Computed values

crystal; system; functional; remark; ionization potential (IP) [eV]
In2SeS; sheet; HSE06@PBE; doubtful; 6.79
PtZrSe₂Te₂; 2D form; DFT-r2SCAN; doubtful; 4.99
MoSSe; 2D form, +2% biaxial strain in its plane; vdW-DF-cx; doubtful; 5.26
BiSb₃Se₆; 2D form; HSE06@PBE; -; 5.71
Ge₂S₃Se; 2D form; DFT-PBEsol; doubtful; 5.79
As2S3; sheet, +2% uniaxial strain in its plane, at right angles to a shortest lattice vector; r²SCAN+D3(BJ); -; 5.88
TiHfAs₂Br₂; 2D form, +1% biaxial strain in its plane; DFT-HSE06; doubtful; 5.68
PtSSe; 2D form; WC; doubtful; 6.27
WS2; sheet, -0.8% biaxial strain in its plane; DFT-r2SCAN; -; 5.87
SnBiSbS₄; 2D form; DFT-r2SCAN; doubtful; 5.92
SnCl2; sheet, on the lattice of PbCl2; DFT-PBE; -; 6.77
Mo₃WO₁₂; 2D form, +2% biaxial strain in its plane; DFT-PBE; doubtful; 8.74
PdPtSe₂S₂; 2D form; DFT-PBE; -; 5.44
AlScO₃; 2D form; DFT-PBE; doubtful; 8.01
SnGeS₂Se₂; 2D form, +1% uniaxial strain along a shortest lattice vector; DFT-PBEsol; -; 5.88
MoS₂; 2D form, +3% biaxial strain in its plane; DFT-HSE06; -; 6.25
BiSbTe₃; 2D form; RPBE+D3; -; 5.09
InTe; 2D form, +1% biaxial strain in its plane; HSE03; -; 5.68
SnGeSe₂; 2D form, +1% biaxial strain in its plane; DFT-PBEsol; doubtful; 4.67
GeTe; 2D form; WC; -; 4.09
CuF₂; 2D form; DFT-HSE06; -; 9.85
Ga₂Sb₂S₃Te₂Se; 2D form; DFT-PBE; doubtful; 4.66
AlIn4GaTe3Se3; sheet, +1.5% biaxial strain in its plane; HSE06@PBE; doubtful; 5.78
Mg₂IBr₃; 2D form; rev-vdW-DF2; doubtful; 6.83